Relaxed structures from a DFT study of C at the coincidence interface of Mo(110) with two sheets of graphene

They can include metastable forms and reference structures, such as a clean host or a free molecule. Learned potentials proposed many of the starting structures, and made any amorphous part.

A periodic cell (C89Mo95), relaxed in r2SCAN+rVV10 with the first 60 atoms held:
184
Lattice="1.8149 10.2666 0 -9.9819 5.1333 0 1.5356 -0.8638 19.158" pbc="T T T"
C -5.473 10.73 13.515
C -4.086 11.024 13.556
C -4.894 8.398 13.664
C -3.52 8.694 13.7
C -5.863 9.403 13.68
C -3.122 10.023 13.72
C -6.438 11.729 13.681
C -6.036 13.057 13.738
C -4.665 13.352 13.743
C -3.699 12.345 13.768
C -5.284 7.086 13.942
C -6.088 4.4 14.004
C 2.191 6.304 14.019
C -2.564 7.698 13.98
C -7.204 9.109 14.049
C -6.99 14.052 14.034
C -4.173 2.376 14.132
C -4.732 4.732 14.127
C -8.411 5.111 14.133
C -7.046 5.419 14.098
C -4.325 6.07 14.054
C -2.96 6.374 14.087
C -6.639 6.76 14.107
C -1.772 10.313 14.091
C 1.794 4.966 14.169
C 1.209 7.289 14.19
C -7.604 7.77 14.231
C -1.184 7.99 14.183
C 1.611 8.627 14.218
C -0.783 9.33 14.216
C 0.599 0.989 14.321
C -1.795 1.696 14.327
C 0.995 2.318 14.279
C -3.769 3.719 14.279
C -2.386 4.034 14.284
C 0.403 4.657 14.289
C -1.989 5.363 14.285
C -0.193 6.996 14.263
C 0.618 9.624 14.3
C -1.373 11.651 14.26
C -0.797 0.695 14.408
C -1.396 3.029 14.396
C 0.005 3.324 14.389
C -0.593 5.658 14.356
Mo -6.158 7.075 16.447
Mo 1.085 1.962 16.542
Mo -7.962 4.524 16.469
Mo -5.227 4.489 16.457
Mo -2.489 4.467 16.54
Mo -3.43 7.044 16.461
Mo 2.043 7.047 16.482
Mo -0.707 7.073 16.534
Mo -7.042 9.609 16.457
Mo -4.327 9.641 16.536
Mo -1.64 9.649 16.503
Mo 1.114 9.608 16.546
Mo -5.235 12.199 16.531
Mo -2.529 12.222 16.48
Mo -1.604 1.899 16.568
Mo 0.206 4.518 16.552
Mo -9.504 5.359 1.743
Mo -6.793 5.373 1.74
Mo -7.691 7.931 1.738
Mo -4.968 7.931 1.739
Mo -8.591 10.494 1.739
Mo -5.873 10.494 1.735
Mo -3.138 10.484 1.749
Mo -6.78 13.065 1.738
Mo -4.066 13.068 1.743
Mo -3.152 2.792 1.763
Mo -0.42 2.789 1.755
Mo -4.063 5.368 1.75
Mo -1.325 5.359 1.755
Mo -2.233 7.924 1.756
Mo 0.481 7.934 1.752
Mo -0.425 10.493 1.765
Mo -4.947 11.761 3.93
Mo -1.328 1.5 4.003
Mo -7.695 4.101 3.959
Mo -4.969 4.076 3.971
Mo -2.239 4.083 3.98
Mo 0.469 4.082 3.992
Mo -8.615 6.645 3.991
Mo -5.884 6.646 3.967
Mo -3.147 6.641 3.977
Mo -0.423 6.657 3.99
Mo -6.794 9.207 3.963
Mo -4.058 9.208 3.966
Mo -1.323 9.203 4.004
Mo 1.39 9.215 3.994
Mo -7.711 11.773 3.953
Mo -2.24 11.78 3.977
Mo -6.676 12.964 6.047
Mo -3.124 2.804 6.216
Mo -0.428 2.82 6.223
Mo -6.815 5.364 6.206
Mo -4.083 5.369 6.187
Mo -1.361 5.375 6.231
Mo 1.369 5.379 6.214
Mo -7.701 7.914 6.198
Mo -4.985 7.919 6.173
Mo -2.243 7.921 6.215
Mo -5.901 10.469 6.177
Mo -3.153 10.508 6.174
Mo -0.441 10.528 6.247
Mo -4.045 13.081 6.193
Mo 0.41 0.209 6.338
Mo 0.521 7.975 6.34
C 2.104 8.72 7.524
Mo -2.257 4.049 8.334
Mo 0.488 4.121 8.32
Mo -4.08 9.211 8.283
Mo -5 11.821 8.284
Mo -4.961 4.044 8.356
Mo -7.868 4.148 8.394
Mo -5.888 6.632 8.375
Mo -3.209 6.636 8.403
Mo -8.591 6.797 8.4
Mo -1.419 9.179 8.374
Mo -6.809 9.262 8.364
Mo -2.267 11.756 8.367
Mo -0.539 6.547 8.46
Mo -7.759 11.975 8.471
Mo -1.345 1.542 8.592
C 0.837 7.784 10.444
C -0.147 8.825 10.355
C -7.366 14.598 10.372
C -0.189 0.22 10.483
C -4.261 7.879 10.5
C 2.197 8.117 10.475
C -3.872 9.221 10.528
C -4.865 10.218 10.45
C 0.266 10.168 10.453
C -4.451 11.559 10.542
C -5.428 12.545 10.55
C -4.45 2.929 10.638
C -6.842 3.624 10.561
C -5.449 3.922 10.61
C -7.817 4.619 10.611
C -5.048 5.252 10.609
C -7.423 5.967 10.588
C -6.037 6.26 10.643
C -1.897 7.168 10.628
C -5.654 7.588 10.587
C -1.506 8.527 10.586
C -2.482 9.521 10.556
C -6.249 9.913 10.621
C -2.085 10.866 10.592
C -0.703 11.187 10.646
C -3.06 11.858 10.594
C -6.815 12.24 10.594
C -3.661 5.544 10.736
C -3.28 6.878 10.682
C -6.642 8.594 10.719
C -7.235 10.917 10.719
C 0.203 1.527 10.797
C -8.401 6.962 10.793
C -0.932 6.183 10.936
C 0.431 6.493 10.859
C -8.007 8.298 10.912
C -2.123 2.217 10.985
C -3.099 3.226 10.977
C -2.696 4.547 11.022
C 1.401 5.491 11.023
C -0.757 2.519 11.113
C 1.01 4.165 11.139
C -1.332 4.858 11.178
C -0.362 3.848 11.261
Mo -6.167 3.214 18.65
Mo -7.055 5.776 18.644
Mo -4.337 5.788 18.645
Mo -5.227 8.351 18.642
Mo 0.208 0.648 18.715
Mo -3.449 3.211 18.684
Mo -0.701 3.217 18.726
Mo 2.044 3.225 18.676
Mo -1.612 5.783 18.705
Mo 1.132 5.793 18.68
Mo -2.515 8.336 18.674
Mo 0.205 8.345 18.685
Mo 2.92 8.355 18.681
Mo -6.147 10.929 18.657
Mo -3.435 10.902 18.669
Mo -0.723 10.902 18.694

A periodic cell (C88Mo96), relaxed in r2SCAN+rVV10 with the first 60 atoms held:
184
Lattice="1.8149 10.2666 0 -9.9819 5.1333 0 1.5356 -0.8638 19.158" pbc="T T T"
C -5.473 10.73 13.515
C -4.086 11.024 13.556
C -4.894 8.398 13.664
C -3.52 8.694 13.7
C -5.863 9.403 13.68
C -3.122 10.023 13.72
C -6.438 11.729 13.681
C -6.036 13.057 13.738
C -4.665 13.352 13.743
C -3.699 12.345 13.768
C -5.284 7.086 13.942
C -6.088 4.4 14.004
C 2.191 6.304 14.019
C -2.564 7.698 13.98
C -7.204 9.109 14.049
C -6.99 14.052 14.034
C -4.173 2.376 14.132
C -4.732 4.732 14.127
C -8.411 5.111 14.133
C -7.046 5.419 14.098
C -4.325 6.07 14.054
C -2.96 6.374 14.087
C -6.639 6.76 14.107
C -1.772 10.313 14.091
C 1.794 4.966 14.169
C 1.209 7.289 14.19
C -7.604 7.77 14.231
C -1.184 7.99 14.183
C 1.611 8.627 14.218
C -0.783 9.33 14.216
C 0.599 0.989 14.321
C -1.795 1.696 14.327
C 0.995 2.318 14.279
C -3.769 3.719 14.279
C -2.386 4.034 14.284
C 0.403 4.657 14.289
C -1.989 5.363 14.285
C -0.193 6.996 14.263
C 0.618 9.624 14.3
C -1.373 11.651 14.26
C -0.797 0.695 14.408
C -1.396 3.029 14.396
C 0.005 3.324 14.389
C -0.593 5.658 14.356
Mo -6.158 7.075 16.447
Mo 1.085 1.962 16.542
Mo -7.962 4.524 16.469
Mo -5.227 4.489 16.457
Mo -2.489 4.467 16.54
Mo -3.43 7.044 16.461
Mo 2.043 7.047 16.482
Mo -0.707 7.073 16.534
Mo -7.042 9.609 16.457
Mo -4.327 9.641 16.536
Mo -1.64 9.649 16.503
Mo 1.114 9.608 16.546
Mo -5.235 12.199 16.531
Mo -2.529 12.222 16.48
Mo -1.604 1.899 16.568
Mo 0.206 4.518 16.552
Mo -0.41 2.795 1.735
Mo -9.492 5.361 1.735
Mo -6.783 5.372 1.736
Mo -4.056 5.369 1.742
Mo -1.318 5.365 1.747
Mo -7.676 7.933 1.734
Mo -4.959 7.934 1.736
Mo 0.49 7.934 1.748
Mo -8.582 10.502 1.744
Mo -5.868 10.497 1.735
Mo -6.776 13.065 1.737
Mo -4.063 13.068 1.745
Mo -3.148 2.797 1.751
Mo -2.228 7.928 1.752
Mo -3.147 10.496 1.75
Mo -0.423 10.498 1.754
Mo -1.324 1.512 3.972
Mo -7.689 4.092 3.969
Mo -4.961 4.083 3.961
Mo -2.226 4.078 3.968
Mo 0.492 4.088 3.973
Mo -3.134 6.644 3.969
Mo -8.592 6.657 3.969
Mo -5.863 6.652 3.958
Mo -0.416 6.652 3.984
Mo -6.771 9.218 3.962
Mo -4.043 9.215 3.965
Mo -1.323 9.212 3.979
Mo 1.396 9.216 3.976
Mo -7.681 11.789 3.971
Mo -4.966 11.787 3.967
Mo -2.236 11.783 3.97
Mo 0.497 0.248 6.217
Mo -3.156 2.811 6.189
Mo -0.417 2.803 6.211
Mo -6.769 5.372 6.176
Mo -4.051 5.365 6.18
Mo -1.333 5.356 6.216
Mo 1.385 5.354 6.196
Mo -7.664 7.926 6.183
Mo -4.951 7.929 6.175
Mo -2.202 7.926 6.212
Mo 0.487 7.936 6.232
Mo -5.877 10.5 6.177
Mo -3.123 10.506 6.185
Mo -0.407 10.515 6.201
Mo -6.803 13.079 6.204
Mo -4.052 13.075 6.177
Mo -1.349 1.547 8.305
Mo -7.671 4.144 8.337
Mo 0.517 4.064 8.313
Mo -3.145 6.592 8.341
Mo -4.045 9.19 8.288
Mo -4.956 11.819 8.287
Mo -2.255 4.032 8.361
Mo -4.947 4.064 8.377
Mo -8.561 6.708 8.365
Mo -5.866 6.675 8.368
Mo -1.333 9.181 8.408
Mo -6.771 9.27 8.377
Mo -2.23 11.737 8.392
Mo -7.672 11.828 8.389
Mo -0.438 6.542 8.457
Mo 1.419 9.337 8.454
C -4.142 7.486 10.507
C -3.744 8.834 10.542
C -4.727 9.821 10.518
C -4.301 11.162 10.519
C -6.68 11.845 10.545
C -5.287 12.148 10.537
C -4.888 13.495 10.505
C -7.688 4.228 10.603
C -7.31 5.576 10.641
C -5.918 5.863 10.642
C -3.159 6.485 10.618
C -1.772 6.779 10.603
C -5.529 7.188 10.632
C 0.958 7.398 10.596
C -1.381 8.134 10.599
C -0.011 8.451 10.61
C -2.352 9.139 10.571
C -6.118 9.515 10.615
C -7.112 10.509 10.632
C -7.653 12.847 10.577
C -7.262 14.204 10.585
C -5.315 3.526 10.652
C -4.927 4.85 10.662
C -3.537 5.137 10.681
C -6.525 8.19 10.712
C -1.922 10.472 10.69
C -2.912 11.468 10.653
C -4.323 2.524 10.776
C -0.815 5.787 10.906
C 0.552 6.087 10.871
C -8.282 6.568 10.925
C 0.394 9.76 10.896
C 1.761 10.06 10.893
C -2.571 4.147 10.979
C 1.524 5.083 10.976
C -7.88 7.894 11
C -0.578 10.761 11.038
C 0.337 1.123 11.093
C -2.975 2.82 11.082
C -1.207 4.46 11.119
C -2.006 1.812 11.23
C 1.135 3.768 11.168
C -0.629 2.121 11.309
C -0.237 3.459 11.302
Mo -6.163 3.214 18.648
Mo -7.049 5.776 18.642
Mo -4.331 5.793 18.641
Mo -5.223 8.354 18.645
Mo 0.211 0.65 18.71
Mo -3.448 3.213 18.683
Mo -0.699 3.219 18.721
Mo 2.049 3.223 18.674
Mo -1.608 5.785 18.701
Mo 1.136 5.793 18.678
Mo -2.511 8.339 18.673
Mo 0.206 8.346 18.685
Mo 2.923 8.356 18.677
Mo -6.142 10.93 18.656
Mo -3.435 10.903 18.666
Mo -0.723 10.904 18.692

A slab (C89Mo96), relaxed in r2SCAN+rVV10 with the first 60 atoms held:
185
Lattice="1.8149 10.2666 0 -9.9819 5.1333 0 0 0 30.06" pbc="T T F"
C -5.473 10.73 9.573
C -4.086 11.024 9.614
C -4.894 8.398 9.722
C -5.863 9.403 9.737
C -6.438 11.729 9.739
C -3.52 8.694 9.757
C -3.122 10.023 9.778
C -3.699 12.345 9.825
C -6.036 13.057 9.795
C -4.665 13.352 9.801
C -5.284 7.086 10
C -2.564 7.698 10.038
C -6.088 4.4 10.061
C -4.325 6.07 10.112
C -2.96 6.374 10.145
C -7.204 9.109 10.107
C -1.772 10.313 10.148
C -7.791 11.437 10.077
C -6.99 14.052 10.092
C -4.173 2.376 10.19
C -4.732 4.732 10.185
C -8.411 5.111 10.191
C -7.046 5.419 10.156
C -6.639 6.76 10.165
C 1.209 7.289 10.248
C -1.184 7.99 10.241
C -8.188 10.099 10.226
C -3.769 3.719 10.337
C -2.386 4.034 10.342
C 0.403 4.657 10.347
C -1.989 5.363 10.343
C -0.193 6.996 10.321
C -8.987 7.451 10.337
C -7.604 7.77 10.289
C -0.783 9.33 10.274
C -1.373 11.651 10.318
C -8.371 13.76 10.276
C -1.795 1.696 10.385
C 0.005 3.324 10.447
C -0.593 5.658 10.414
C -9.383 6.122 10.379
C 0.618 9.624 10.358
C -0.797 0.695 10.466
C -1.396 3.029 10.454
Mo -7.962 4.524 12.526
Mo -5.227 4.489 12.514
Mo -3.43 7.044 12.519
Mo -6.158 7.075 12.505
Mo -7.042 9.609 12.515
Mo -7.939 12.18 12.54
Mo -2.529 12.222 12.537
Mo -1.604 1.899 12.626
Mo -2.489 4.467 12.597
Mo 0.206 4.518 12.61
Mo -8.897 7.095 12.6
Mo -0.707 7.073 12.592
Mo -4.327 9.641 12.594
Mo -1.64 9.649 12.56
Mo 1.114 9.608 12.603
Mo -5.235 12.199 12.588
C -4.37 9.892 6.481
C -2.995 10.201 6.547
C -6.726 10.592 6.541
C -5.351 10.9 6.473
C -4.948 12.23 6.546
C -4.773 8.564 6.566
C -2.018 9.194 6.616
C -7.703 11.599 6.605
C -7.301 12.929 6.635
C -5.927 13.235 6.634
C 0.908 6.159 6.718
C -0.07 7.165 6.723
C -3.794 7.559 6.663
C -2.42 7.865 6.658
C -6.146 8.26 6.666
C 0.331 8.495 6.72
C -7.126 9.265 6.66
C -0.647 9.501 6.721
C -2.595 11.528 6.654
C -3.575 12.534 6.651
C -8.277 13.933 6.742
C -3.044 1.565 6.83
C -4.991 3.591 6.8
C -7.342 4.292 6.773
C -5.969 4.599 6.816
C 0.508 4.834 6.84
C -5.567 5.928 6.828
C -4.194 6.236 6.802
C -6.545 6.936 6.809
C -1.444 6.86 6.759
C -8.493 8.962 6.83
C -0.248 10.827 6.839
C -0.69 0.864 6.936
C -2.643 2.892 6.948
C -3.621 3.899 6.91
C -0.864 4.53 6.944
C -9.692 4.992 6.863
C -3.218 5.23 6.895
C -8.318 5.297 6.871
C -1.844 5.535 6.882
C -7.915 6.628 6.901
C -8.894 7.635 6.941
C -0.286 2.193 6.999
C -1.268 3.2 7.004
Mo -6.164 3.215 14.709
Mo -3.449 3.213 14.74
Mo -7.05 5.777 14.702
Mo -4.334 5.788 14.698
Mo -2.515 8.336 14.732
Mo 0.204 8.345 14.74
Mo -7.937 8.354 14.732
Mo -5.226 8.352 14.7
Mo -8.849 10.923 14.734
Mo -6.142 10.929 14.714
Mo -3.434 10.903 14.722
Mo -0.723 10.905 14.747
Mo -7.06 13.489 14.732
Mo -0.701 3.215 14.781
Mo -9.772 5.78 14.768
Mo -1.611 5.781 14.759
Mo -3.431 7.068 16.949
Mo -4.336 9.631 16.947
Mo -5.24 12.198 16.949
Mo -1.619 1.935 16.977
Mo -7.955 4.495 16.961
Mo -5.246 4.502 16.965
Mo -2.529 4.502 16.967
Mo 0.214 4.495 16.968
Mo -8.858 7.058 16.968
Mo -6.141 7.059 16.957
Mo -0.7 7.06 16.962
Mo -7.048 9.629 16.958
Mo -1.616 9.629 16.964
Mo 1.107 9.635 16.969
Mo -7.958 12.201 16.957
Mo -2.527 12.204 16.967
Mo -6.147 3.221 19.202
Mo -3.435 3.223 19.213
Mo -0.707 3.214 19.195
Mo -9.773 5.781 19.196
Mo -7.051 5.774 19.212
Mo -4.338 5.777 19.201
Mo -1.609 5.779 19.183
Mo -7.957 8.334 19.192
Mo -5.243 8.34 19.179
Mo -2.514 8.358 19.168
Mo 0.209 8.351 19.181
Mo -8.873 10.91 19.181
Mo -6.153 10.903 19.169
Mo -3.426 10.921 19.179
Mo -0.71 10.929 19.197
Mo -7.057 13.483 19.183
Mo -1.616 1.943 21.436
Mo -7.962 4.483 21.447
Mo -2.52 4.514 21.447
Mo 0.206 4.484 21.412
Mo -8.867 7.053 21.437
Mo -6.135 7.059 21.446
Mo -3.396 7.098 21.377
Mo -0.694 7.072 21.409
Mo -7.073 9.611 21.401
Mo -4.333 9.631 21.41
Mo -1.594 9.65 21.402
Mo 1.109 9.645 21.414
Mo -7.973 12.19 21.409
Mo -5.272 12.163 21.377
Mo -2.533 12.204 21.447
Mo -5.243 4.498 21.466
Mo -1.517 5.788 23.549
Mo -0.696 3.203 23.573
Mo -3.48 3.257 23.556
Mo -7.004 5.737 23.557
Mo -9.788 5.792 23.573
Mo -4.123 6.09 23.601
Mo -7.987 8.331 23.568
Mo -5.277 8.428 23.562
Mo -2.462 8.41 23.557
Mo 0.196 8.364 23.553
Mo -3.391 10.833 23.562
Mo -8.864 10.896 23.553
Mo -6.207 10.853 23.556
Mo -0.682 10.93 23.569
Mo -4.545 13.173 23.602
Mo -7.15 13.473 23.55
C -5.242 4.498 23.966

A slab (C89Mo96), relaxed in r2SCAN+rVV10 with the first 60 atoms held:
185
Lattice="1.8149 10.2666 0 -9.9819 5.1333 0 0 0 30.06" pbc="T T F"
C -5.473 10.73 9.573
C -4.086 11.024 9.614
C -4.894 8.398 9.722
C -5.863 9.403 9.737
C -6.438 11.729 9.739
C -3.52 8.694 9.757
C -3.122 10.023 9.778
C -3.699 12.345 9.825
C -6.036 13.057 9.795
C -4.665 13.352 9.801
C -5.284 7.086 10
C -2.564 7.698 10.038
C -6.088 4.4 10.061
C -4.325 6.07 10.112
C -2.96 6.374 10.145
C -7.204 9.109 10.107
C -1.772 10.313 10.148
C -7.791 11.437 10.077
C -6.99 14.052 10.092
C -4.173 2.376 10.19
C -4.732 4.732 10.185
C -8.411 5.111 10.191
C -7.046 5.419 10.156
C -6.639 6.76 10.165
C 1.209 7.289 10.248
C -1.184 7.99 10.241
C -8.188 10.099 10.226
C -3.769 3.719 10.337
C -2.386 4.034 10.342
C 0.403 4.657 10.347
C -1.989 5.363 10.343
C -0.193 6.996 10.321
C -8.987 7.451 10.337
C -7.604 7.77 10.289
C -0.783 9.33 10.274
C -1.373 11.651 10.318
C -8.371 13.76 10.276
C -1.795 1.696 10.385
C 0.005 3.324 10.447
C -0.593 5.658 10.414
C -9.383 6.122 10.379
C 0.618 9.624 10.358
C -0.797 0.695 10.466
C -1.396 3.029 10.454
Mo -7.962 4.524 12.526
Mo -5.227 4.489 12.514
Mo -3.43 7.044 12.519
Mo -6.158 7.075 12.505
Mo -7.042 9.609 12.515
Mo -7.939 12.18 12.54
Mo -2.529 12.222 12.537
Mo -1.604 1.899 12.626
Mo -2.489 4.467 12.597
Mo 0.206 4.518 12.61
Mo -8.897 7.095 12.6
Mo -0.707 7.073 12.592
Mo -4.327 9.641 12.594
Mo -1.64 9.649 12.56
Mo 1.114 9.608 12.603
Mo -5.235 12.199 12.588
C -8.768 7.316 5.971
C -4.189 9.59 6.531
C -5.176 10.588 6.507
C -5.958 7.952 6.621
C -4.588 8.261 6.59
C -6.938 8.946 6.614
C -2.819 9.896 6.606
C -6.554 10.264 6.553
C -7.533 11.277 6.632
C -4.777 11.921 6.564
C -5.76 12.922 6.63
C -7.186 3.993 6.714
C -7.804 6.371 6.748
C -6.368 6.638 6.711
C -3.62 7.256 6.704
C -2.247 7.564 6.736
C -8.346 8.582 6.723
C -1.842 8.891 6.695
C -8.91 10.962 6.741
C -2.414 11.228 6.673
C -3.405 12.227 6.653
C -7.133 12.599 6.656
C -4.828 3.293 6.77
C -5.802 4.292 6.763
C 0.657 4.522 6.793
C -8.164 4.979 6.771
C -5.412 5.632 6.774
C -4.033 5.935 6.8
C -1.276 6.555 6.819
C 0.095 6.847 6.786
C 0.498 8.175 6.779
C -0.47 9.189 6.773
C -0.057 10.523 6.822
C -1.052 11.526 6.804
C -8.111 13.605 6.76
C -7.712 14.93 6.809
C -0.51 0.539 6.863
C -0.041 1.901 6.852
C -2.457 2.592 6.882
C -1.099 2.905 6.906
C -3.45 3.596 6.871
C -0.709 4.228 6.891
C -3.058 4.925 6.882
C -1.687 5.233 6.887
C -8.687 7.337 7.542
Mo -6.163 3.215 14.708
Mo -3.447 3.212 14.74
Mo -7.05 5.778 14.701
Mo -4.333 5.789 14.698
Mo -2.513 8.336 14.733
Mo 0.204 8.344 14.741
Mo -7.935 8.356 14.733
Mo -5.223 8.352 14.702
Mo -8.848 10.924 14.735
Mo -6.142 10.929 14.715
Mo -3.435 10.903 14.724
Mo -0.723 10.903 14.747
Mo -7.059 13.487 14.735
Mo -0.7 3.216 14.78
Mo -9.772 5.779 14.769
Mo -1.61 5.783 14.761
Mo -1.616 1.932 16.973
Mo -7.955 4.494 16.957
Mo -5.245 4.502 16.956
Mo -2.526 4.503 16.963
Mo 0.214 4.498 16.97
Mo -8.859 7.061 16.963
Mo -6.141 7.063 16.954
Mo -3.431 7.068 16.956
Mo -0.698 7.061 16.969
Mo -7.048 9.631 16.96
Mo -4.335 9.632 16.953
Mo -1.614 9.628 16.967
Mo 1.109 9.633 16.971
Mo -7.957 12.2 16.964
Mo -5.238 12.198 16.955
Mo -2.525 12.2 16.964
Mo -6.148 3.218 19.192
Mo -3.429 3.216 19.193
Mo -0.702 3.215 19.19
Mo -9.775 5.782 19.191
Mo -7.053 5.782 19.192
Mo -4.333 5.782 19.191
Mo -1.611 5.782 19.19
Mo -7.957 8.348 19.193
Mo -5.238 8.347 19.191
Mo -2.519 8.349 19.189
Mo 0.205 8.348 19.197
Mo -8.866 10.914 19.197
Mo -6.144 10.914 19.19
Mo -3.428 10.916 19.191
Mo -0.706 10.916 19.198
Mo -7.052 13.481 19.19
Mo -1.609 1.931 21.426
Mo -7.961 4.5 21.426
Mo -5.24 4.499 21.426
Mo -2.517 4.497 21.427
Mo 0.205 4.499 21.426
Mo -8.869 7.066 21.427
Mo -6.146 7.065 21.425
Mo -3.425 7.063 21.426
Mo -0.703 7.066 21.428
Mo -7.053 9.63 21.426
Mo -4.331 9.631 21.425
Mo -1.61 9.633 21.427
Mo 1.114 9.631 21.428
Mo -7.961 12.197 21.427
Mo -5.24 12.199 21.425
Mo -2.519 12.2 21.426
Mo -6.148 3.216 23.556
Mo -3.425 3.216 23.554
Mo -0.702 3.215 23.555
Mo -9.777 5.782 23.555
Mo -7.055 5.78 23.556
Mo -4.331 5.783 23.555
Mo -1.61 5.782 23.555
Mo -7.961 8.347 23.554
Mo -5.238 8.348 23.556
Mo -2.519 8.35 23.556
Mo 0.205 8.348 23.555
Mo -8.868 10.914 23.554
Mo -6.145 10.915 23.555
Mo -3.426 10.916 23.555
Mo -0.703 10.916 23.554
Mo -7.053 13.481 23.556

A slab (C88Mo96), relaxed in r2SCAN+rVV10 with the first 60 atoms held:
184
Lattice="1.8149 10.2666 0 -9.9819 5.1333 0 0 0 30.06" pbc="T T F"
C -5.473 10.73 9.573
C -4.086 11.024 9.614
C -4.894 8.398 9.722
C -5.863 9.403 9.737
C -6.438 11.729 9.739
C -3.52 8.694 9.757
C -3.122 10.023 9.778
C -3.699 12.345 9.825
C -6.036 13.057 9.795
C -4.665 13.352 9.801
C -5.284 7.086 10
C -2.564 7.698 10.038
C -6.088 4.4 10.061
C -4.325 6.07 10.112
C -2.96 6.374 10.145
C -7.204 9.109 10.107
C -1.772 10.313 10.148
C -7.791 11.437 10.077
C -6.99 14.052 10.092
C -4.173 2.376 10.19
C -4.732 4.732 10.185
C -8.411 5.111 10.191
C -7.046 5.419 10.156
C -6.639 6.76 10.165
C 1.209 7.289 10.248
C -1.184 7.99 10.241
C -8.188 10.099 10.226
C -3.769 3.719 10.337
C -2.386 4.034 10.342
C 0.403 4.657 10.347
C -1.989 5.363 10.343
C -0.193 6.996 10.321
C -8.987 7.451 10.337
C -7.604 7.77 10.289
C -0.783 9.33 10.274
C -1.373 11.651 10.318
C -8.371 13.76 10.276
C -1.795 1.696 10.385
C 0.005 3.324 10.447
C -0.593 5.658 10.414
C -9.383 6.122 10.379
C 0.618 9.624 10.358
C -0.797 0.695 10.466
C -1.396 3.029 10.454
Mo -7.962 4.524 12.526
Mo -5.227 4.489 12.514
Mo -3.43 7.044 12.519
Mo -6.158 7.075 12.505
Mo -7.042 9.609 12.515
Mo -7.939 12.18 12.54
Mo -2.529 12.222 12.537
Mo -1.604 1.899 12.626
Mo -2.489 4.467 12.597
Mo 0.206 4.518 12.61
Mo -8.897 7.095 12.6
Mo -0.707 7.073 12.592
Mo -4.327 9.641 12.594
Mo -1.64 9.649 12.56
Mo 1.114 9.608 12.603
Mo -5.235 12.199 12.588
C -4.38 9.781 6.497
C -5.361 10.789 6.484
C -4.957 12.119 6.543
C -4.782 8.453 6.588
C -2.028 9.083 6.633
C -3.005 10.09 6.557
C -6.735 10.481 6.559
C -7.713 11.488 6.621
C -3.584 12.424 6.645
C -7.31 12.818 6.638
C -5.936 13.124 6.628
C 0.899 6.048 6.741
C -0.08 7.055 6.746
C -3.804 7.449 6.687
C -2.43 7.754 6.682
C -6.155 8.149 6.687
C 0.322 8.383 6.733
C -7.135 9.155 6.682
C -0.657 9.39 6.731
C -2.604 11.418 6.654
C -8.287 13.822 6.745
C -5.001 3.481 6.794
C -7.351 4.182 6.764
C -5.979 4.488 6.81
C -5.577 5.817 6.835
C -4.204 6.125 6.819
C -1.453 6.75 6.785
C -6.554 6.825 6.82
C -8.502 8.851 6.849
C -0.257 10.716 6.84
C -1.238 11.721 6.829
C -0.699 0.753 6.935
C -2.652 2.781 6.948
C -3.631 3.788 6.912
C 0.499 4.723 6.862
C -3.228 5.119 6.909
C -8.328 5.187 6.865
C -1.854 5.425 6.904
C -7.925 6.517 6.904
C -7.886 15.148 6.859
C -0.296 2.082 7.003
C -1.277 3.089 7.012
C -0.874 4.419 6.962
C -8.903 7.524 6.95
Mo -6.164 3.215 14.708
Mo -3.447 3.212 14.74
Mo -7.05 5.778 14.701
Mo -4.333 5.789 14.697
Mo -2.513 8.336 14.733
Mo 0.204 8.344 14.741
Mo -7.935 8.355 14.732
Mo -5.224 8.352 14.702
Mo -8.848 10.924 14.735
Mo -6.143 10.929 14.714
Mo -3.435 10.903 14.724
Mo -0.724 10.903 14.747
Mo -7.06 13.487 14.734
Mo -0.7 3.216 14.78
Mo -9.772 5.78 14.768
Mo -1.611 5.783 14.761
Mo -1.617 1.932 16.972
Mo -7.956 4.494 16.957
Mo -5.246 4.502 16.955
Mo -2.527 4.503 16.963
Mo 0.213 4.498 16.97
Mo -8.859 7.061 16.963
Mo -6.142 7.063 16.954
Mo -3.431 7.068 16.955
Mo -0.698 7.061 16.969
Mo -7.048 9.631 16.96
Mo -4.335 9.632 16.953
Mo -1.615 9.628 16.967
Mo 1.109 9.633 16.971
Mo -7.958 12.2 16.964
Mo -5.239 12.197 16.955
Mo -2.525 12.2 16.964
Mo -6.149 3.218 19.192
Mo -3.429 3.216 19.193
Mo -0.702 3.215 19.19
Mo -9.776 5.781 19.191
Mo -7.054 5.782 19.192
Mo -4.333 5.782 19.191
Mo -1.611 5.781 19.19
Mo -7.958 8.348 19.193
Mo -5.238 8.346 19.191
Mo -2.52 8.349 19.189
Mo 0.205 8.348 19.196
Mo -8.866 10.914 19.197
Mo -6.144 10.914 19.19
Mo -3.429 10.916 19.191
Mo -0.707 10.915 19.198
Mo -7.053 13.481 19.19
Mo -1.61 1.931 21.426
Mo -7.962 4.5 21.426
Mo -5.241 4.498 21.426
Mo -2.518 4.497 21.426
Mo 0.205 4.499 21.426
Mo -8.87 7.066 21.427
Mo -6.146 7.065 21.425
Mo -3.426 7.063 21.425
Mo -0.704 7.066 21.428
Mo -7.054 9.629 21.426
Mo -4.332 9.631 21.425
Mo -1.611 9.632 21.427
Mo 1.113 9.63 21.428
Mo -7.962 12.197 21.427
Mo -5.241 12.199 21.425
Mo -2.519 12.2 21.426
Mo -6.149 3.215 23.556
Mo -3.426 3.216 23.554
Mo -0.703 3.215 23.555
Mo -9.778 5.782 23.555
Mo -7.056 5.78 23.555
Mo -4.332 5.783 23.555
Mo -1.61 5.781 23.554
Mo -7.962 8.347 23.554
Mo -5.239 8.348 23.556
Mo -2.52 8.349 23.555
Mo 0.205 8.348 23.555
Mo -8.869 10.913 23.554
Mo -6.146 10.914 23.555
Mo -3.427 10.915 23.555
Mo -0.704 10.916 23.554
Mo -7.054 13.48 23.556
